Simulation summary

[r2SCAN+rVV10] hydroxylated (-111) surface of monoclinic HfO2 with 2.3 terminal OH/nm² and 2.3 bridging OH/nm², gain peak (mostly the O-H stretch of hydrogen-bonded OH bonded to two Hf; the higher in wavenumber of 2 such) in the infrared difference spectrum (after less before, reacting groups only, field normal to the surface, 20 cm-1 line width) of the step O-H* + SiCl4 → O-SiCl3* + HCl, 1.3 nm² supercell (remark: such values missed their lab check in r2SCAN+rVV10; the product may have lower forms): wave number (harmonic) = 3433 cm^-1
[r2SCAN+rVV10 on rescaled rev-vdW-DF2 geometries] one Sc atom replacing one Si atom 4.2 Å under the Si-terminated (10-12) face of TaSi2 (remark: the same calculation in rev-vdW-DF2 missed its lab check on pure metals): E_sub (Sc replacing Si, solid Sc and Si as references) = 1.40 eV
[r2SCAN with semicore states] amorphous form of Ga2O3, O atom (bonded to 4 Ga at 1.86 to 2.34 Å), quenched, defect-free, sample ID 5 (remark: such values missed their lab check; a learned potential made the glass): electric quadrupole coupling constant C_Q of the O-17 nucleus = -2.59 MHz
[PBE0-D3(BJ)/SMD//B3LYP-D4 with 12 explicit outer waters] displacement of 2 H2O from aqueous [Fe(H2O)6]³⁺ by one C5H7NO4²⁻ ion to form [Fe(C5H8NO4)(OH)(H2O)3]⁺, ligand, in any protonation state: L-glutamate (remark: the same calculation in ωB97M-V/SMD missed its lab check; the method's mean absolute error on like measurements is 3.3 log units): log stability constant (log₁₀ K) at 25 °C = 14.9
[HSE] beta-Si3N4 in P63/m, C on Si's site next to Hf on Si's site, charge -3, spin 1/2, about C1 symmetry, nucleus: N with 3 Si at 1.69 to 1.81 Å, 2.67 Å from the atom with the most spin: net p-electron spin within the atom's projector augmented-wave sphere = 0.015 electrons
[r²SCAN] amorphous In-Zn oxide (In:Zn = 1:5), O atom (bonded to 4 Zn; 3.17 Å from the defect) at an O vacancy holding one H (charge -1; as H on metal; the missing O was bonded to 4 Zn; nearest metals Zn at 1.7 Å, Zn at 1.8 Å, Zn at 1.9 Å, Zn at 2.1 Å and Zn at 3.2 Å) (remark: such values missed their lab check; a learned potential made the glass; it may ionize in a larger cell; metals trap two of the electrons, and in HSE06 such forms are almost never as stable as charge +1; the sign means little, as η is near 1): electric quadrupole coupling constant C_Q of the O-17 nucleus = -1.50 MHz, asymmetry ηQ of the quadrupole coupling tensor = 0.93
[ωB97M-V/C-PCM//B3LYP-D4] the aqueous cleavage of the Si-O bond of Si(OH)2F-OSi(OH)3 (a cluster model of SiO2) by H3PO4, 3 further explicit waters, etchant at 1 mol/L, associative path (remark: this method missed its lab check): relative Gibbs energy of the post-reaction complex (25 °C, separated reactants as zero) = 31.2 kJ mol⁻¹
[HSE] cubic Dy2O3, substitutional cobalt on the dysprosium site, site 8a, first coordination shell 6 × O, average site–O distance 2.28 Å (remark: this charge state isn't settled): nearest-neighbour Co–O distance, charge state +4 = 1.83 Å, Co off-site displacement, q = +4 = 0.52 Å
[PBEsol on HSE06 geometries] Si(001)–Si2N2O interface, Si dangling bond (backed by two N and one O) with added F (charge 0; 3.2 Å into the amorphous Si2N2O from the interface; nearest its centre are F at 0.8 Å, Si at 0.8 Å and O at 1.9 Å) in a stack (remark: atoms' shifts narrowly missed their lab check; one small model of the interface): defect-induced Si 2p core-level binding-energy shift without final-state effects, for an individual atom 0.8 Å from the defect centre = 0.88 eV, defect-induced O 1s core-level binding-energy shift without final-state effects, for an individual atom 1.9 Å from the defect centre = 0.07 eV, defect-induced ΔEB(N 1s) (initial state, one atom 2.1 Å from the defect center, lower of 2 distinct values there) = 0.12 eV, defect-induced initial-state N 1s binding-energy shift for one atom 2.1 Å from the defect center (higher-valued of 2 site types at that distance) = 0.18 eV, defect-induced O 1s core-level binding-energy shift without final-state effects, for an individual atom 2.7 Å from the defect centre = -0.03 eV, defect-induced Si 2p core-level binding-energy shift without final-state effects, for an individual atom 2.7 Å from the defect centre = 0.06 eV
[HSE] rutile (titania), titanium-site technetium (Tc_Ti), total magnetization (μB): 0 for q = +3, 1 for q = +2 (remark: depends on the cell's size; such values missed their lab check): energy released on relaxing charge state +3 from the equilibrium geometry of charge state +2 to its own = 0.90 eV, Huang–Rhys factor on the q = +3 potential energy surface, starting from the q = +2 structure = 15, effective mode energy in charge state +3, one-dimensional +3/+2 configuration coordinate = 52 meV, energy released on relaxing charge state +2 from the equilibrium geometry of charge state +3 to its own = 0.92 eV, Huang–Rhys factor on the q = +2 potential energy surface, starting from the q = +3 structure = 16, effective mode energy in charge state +2, one-dimensional +3/+2 configuration coordinate = 51 meV
[binary-encounter-Bethe (BEB) theory on G0W0 levels//ωB97X-D3(BJ)] gaseous CuCp(thf), name: (cyclopentadienyl)(tetrahydrofuran)copper (remark: not checked against measurements): Maxwellian electron-impact ionization rate coefficient at Te = 2 eV = 1.4e-15 m³/s, Maxwellian electron-impact ionization rate coefficient at Te = 3 eV = 8.1e-15 m³/s, Maxwellian electron-impact ionization rate coefficient at Te = 5 eV = 4.3e-14 m³/s, Maxwellian electron-impact ionization rate coefficient at Te = 10 eV = 2e-13 m³/s
[HSE] magnesia, magnesium-site osmium (Os_Mg), total magnetization (μB): 3 for q = +3, 2 for q = +2: triple donor level (3+/2+) above Ev = 1.44 eV, triple donor level (3+/2+) below Ec = 5.10 eV
[r2SCAN+rVV10] H-terminated Ge(100)-(2×1) (one H per dimer atom), etch step F2(g) → F (on a further Ge) + F (on the site's own Ge), with none of the surface's bonds parted, though Ge-Ge is stretched to 3.0 Å (the first reaction of F2 near the Ge-Ge back bond of (*Ge)2(*GeH)GeH), 1.28 nm² supercell: Δμz per cell (surface with adsorbed products − initial surface, z pointing out of the surface) = -0.42 e Å
[collision-limit rate theory on PW6B95-D3(BJ)//ωB97X-D3(BJ)] the gas-phase ligand exchange MnCp2 + Al(CH3)3 → Mn(CH3)Cp + Al(CH3)2Cp (remark: not checked against measurements; no saddle was found, and the real rate may be far lower; a ground state's spin is unsure): log10 of the upper-bound bimolecular rate constant in cm³/(molecule·s) at 100 °C (high-pressure limit) = -16.7, log10 of the upper-bound bimolecular rate constant in cm³/(molecule·s) at 200 °C (high-pressure limit) = -15.1, log10 of the upper-bound bimolecular rate constant in cm³/(molecule·s) at 300 °C (high-pressure limit) = -14.0, log10 of the upper-bound bimolecular rate constant in cm³/(molecule·s) at 400 °C (high-pressure limit) = -13.2
[HSE06-D3(BJ)//r2SCAN+rVV10] Ge-terminated Si(001)-(2×1), clean apart from the reaction site, with Ge as the top atomic layer, reaction GeCl3* → GeCl2* + Cl* (decomposition of an adsorbed fragment; the group's Cl moves to a surface Ge atom that is two bonds from its site, and its Ge atom bonds to a surface Ge atom that is two bonds from its site) at the two atoms of one dimer (Ge-GeCl3 and Ge-Cl), surface cell area 2.36 nm² (remark: not checked against measurements): ΔEr to the product at the lowest-energy site found = -0.44 eV
[r²SCAN] niobium trialuminide in I4/mmm, No. 139, cleavage fracture on (101) planes, D0₂₂-type, symmetric Al termination, interplanar gap at the cut 0.87 Å (remark: r2SCAN probably overstates the clean faces' magnetism): tensile stress across the cleavage plane when rigidly opened by 0.15 Å = 13.2 GPa, tensile stress across the cleavage plane when rigidly opened by 0.3 Å = 21.5 GPa, tensile stress across the cleavage plane when rigidly opened by 0.45 Å = 26.3 GPa, tensile stress across the cleavage plane when rigidly opened by 0.6 Å = 28.5 GPa, tensile stress across the cleavage plane when rigidly opened by 0.67 Å = 28.7 GPa, tensile stress across the cleavage plane when rigidly opened by 0.8 Å = 28.1 GPa